DFT results

- tetragonal ZrGeSb (P4/nmm, tetragonal), under uniaxial strain of +2% in the [001] direction, other dimensions fixed: HISS electronic DOS in a window of about ±0.2 eV centered on the Fermi energy 0.275 states/eV per atom, E<sub>strained</sub> − E<sub>unstrained</sub> 5.880 meV/atom, σ (uniaxial, tension positive) 4.521 GPa
- Cd3N2 (P-3m1), on the lattice of Ca3N2: EV93 electronic DOS in a window of about ±0.2 eV centered on the Fermi energy 0.110 states/eV per atom
- Hf3MoC4 (Cmmm): DFT (LDA) electronic DOS in a window of about ±0.2 eV centered on the Fermi energy 0.359 states/eV per atom
- tetragonal AlZnLa (P4/nmm, tetragonal): optB88-vdW electronic DOS in a window of about ±0.2 eV centered on the Fermi energy 0.839 states/eV per atom
- orthorhombic PtAu<sub>2</sub> (Immm, orthorhombic): vdW-DF-cx electronic DOS in a window of about ±0.2 eV centered on the Fermi energy 0.415 states/eV per atom, mean Fermi speed 7.652 10⁵ m/s, direction-averaged Drude plasma frequency 6.614 eV, ρ × λ (directional average) 9.801 10⁻¹⁶ Ω m²
- trigonal Sn<sub>3</sub>SSe<sub>3</sub>Te<sub>2</sub> (P3m1, trigonal): rVV10 electronic DOS in a window of about ±0.2 eV centered on the Fermi energy 0.365 states/eV per atom, VRH shear modulus G 10.83 GPa, polycrystalline Young's modulus (Hill) 29.12 GPa, C11 63.46 GPa, C12 28.48 GPa, C13 22.10 GPa
- VIr2Zn (P4/mmm), +2% biaxial strain in the (001) plane, other dimensions held: AM05 electronic DOS in a window of about ±0.2 eV centered on the Fermi energy 0.776 states/eV per atom, mean Fermi speed 4.821 10⁵ m/s, E<sub>strained</sub> − E<sub>unstrained</sub> 17.68 meV/atom, ⟨σ<sub>∥</sub>⟩ (tension positive) 10.24 GPa
- tetragonal AgIrTi<sub>4</sub> (P4/mmm, tetragonal), 4 GPa: vdW-DF3-opt2 electronic DOS in a window of about ±0.2 eV centered on the Fermi energy 0.527 states/eV per atom
- Sn3Ge2Si3 (P3m1), at 1.5 GPa: DFT (LDA) electronic DOS in a window of about ±0.2 eV centered on the Fermi energy 0.185 states/eV per atom
- ZrCoZn (Cmcm), -1.6% uniaxial strain along [001]: DFT-r2SCAN electronic DOS in a window of about ±0.2 eV centered on the Fermi energy 0.543 states/eV per atom, E<sub>strained</sub> − E<sub>unstrained</sub> 1.947 meV/atom, σ (uniaxial, tension positive) -2.648 GPa
- rhombohedral Sn<sub>2</sub>Ag<sub>2</sub>AuSb (R-3m, rhombohedral): DFT-PBEsol electronic DOS in a window of about ±0.2 eV centered on the Fermi energy 0.490 states/eV per atom, C11 94.46 GPa, C12 65.63 GPa, C13 36.13 GPa, C33 168.7 GPa, C44 -4.97 GPa
- tetragonal Nb<sub>2</sub>LaSrO<sub>6</sub> (I-42m, tetragonal): DFT-r2SCAN electronic DOS in a window of about ±0.2 eV centered on the Fermi energy 0.359 states/eV per atom
- rhombohedral NiNa<sub>2</sub>O<sub>2</sub> (R-3m, rhombohedral), keeping the Ag<sub>2</sub>NiO<sub>2</sub> lattice: DFT-HSE06 (remark: doubtful: it relaxed to a cell whose proportions differ from the given one's by over 8%) electronic DOS in a window of about ±0.2 eV centered on the Fermi energy 0.311 states/eV per atom, near-E<sub>F</sub> spin polarization 74.06 %, maximum atom-resolved spin moment 1.502 μB
- TiNb2Mo3 (Amm2): WC electronic DOS in a window of about ±0.2 eV centered on the Fermi energy 0.999 states/eV per atom
- hexagonal NiLaSb (P6<sub>3</sub>/mmc, hexagonal): DFT (LDA) electronic DOS in a window of about ±0.2 eV centered on the Fermi energy 0.506 states/eV per atom
- orthorhombic NiSi (Immm, orthorhombic): WC electronic DOS in a window of about ±0.2 eV centered on the Fermi energy 0.511 states/eV per atom, mean Fermi speed 4.373 10⁵ m/s
- cubic Cu<sub>7</sub>Si (Fm-3m, cubic): r2SCAN+rVV10 electronic DOS in a window of about ±0.2 eV centered on the Fermi energy 0.256 states/eV per atom
- LaAuSeTe (R-3m): WC electronic DOS in a window of about ±0.2 eV centered on the Fermi energy 0.030 states/eV per atom
- tetragonal NiCoZrSi<sub>2</sub> (I-4m2, tetragonal), +2% axial strain in the [001] direction: DFT-r2SCAN electronic DOS in a window of about ±0.2 eV centered on the Fermi energy 0.412 states/eV per atom, near-E<sub>F</sub> spin polarization 6.55 %, maximum atom-resolved spin moment 0.955 μB, E<sub>strained</sub> − E<sub>unstrained</sub> 3.758 meV/atom, σ (uniaxial, tension positive) 4.344 GPa
- tetragonal CoTi<sub>2</sub> (I4/mmm, tetragonal): N12 electronic DOS in a window of about ±0.2 eV centered on the Fermi energy 0.947 states/eV per atom, mean Fermi speed 2.690 10⁵ m/s, near-E<sub>F</sub> spin polarization 4.82 %, maximum atom-resolved spin moment 0.374 μB
- tetragonal Mo<sub>5</sub>Hf (P4/mmm, tetragonal): DFT-r2SCAN electronic DOS in a window of about ±0.2 eV centered on the Fermi energy 0.491 states/eV per atom, direction-averaged Drude plasma frequency 6.205 eV, in-plane Drude plasma frequency 6.603 eV, intraband plasma frequency ω<sub>p</sub> (E ∥ c) 5.320 eV, ρ × λ (directional average) 9.823 10⁻¹⁶ Ω m², bulk resistivity × MFP, basal plane 8.799 10⁻¹⁶ Ω m²
- orthorhombic SnZr<sub>3</sub> (Cmcm, orthorhombic): r2SCAN+SOC electronic DOS in a window of about ±0.2 eV centered on the Fermi energy 0.710 states/eV per atom
- trigonal Ti<sub>2</sub>SSe<sub>2</sub>Te (P3m1, trigonal): r2SCAN+rVV10 electronic DOS in a window of about ±0.2 eV centered on the Fermi energy 0.325 states/eV per atom
- tetragonal MgAgCaSi<sub>2</sub> (I-4m2, tetragonal): DFT-HSE06 electronic DOS in a window of about ±0.2 eV centered on the Fermi energy 0.160 states/eV per atom